Tungsten at the aluminum position in α-aluminum fluoride was studied in hybrid DFT (HSE06), where its shortest W–F bond length, q = 0 equals 2.01 angstrom, its off-centre displacement of the W atom at charge 0 equals 0.01 angstrom, its shortest W–F bond length, q = -2 equals 1.94 angstrom and its off-centre displacement of the W atom at charge -2 equals 0.84 angstrom.
Within hybrid DFT (HSE06), tungsten at the magnesium position in tetragonal magnesium fluoride is found to have a shortest W–F bond length, q = +1 of 2.04 angstrom, an off-centre displacement of the W atom at charge +1 of 0.00 angstrom, a shortest W–F bond length, q = 0 of 2.08 angstrom, an off-centre displacement of the W atom at charge 0 of 0.01 angstrom, a shortest W–F bond length, q = -2 of 2.03 angstrom and an off-centre displacement of the W atom at charge -2 of 0.83 angstrom.
Within DD-RSH-CAM, interstitial W in CaF2 (Fm-3m) (remark: the guest may have taken a host atom's site) is found to have a shortest W–F bond length, q = +5 of 1.89 angstrom.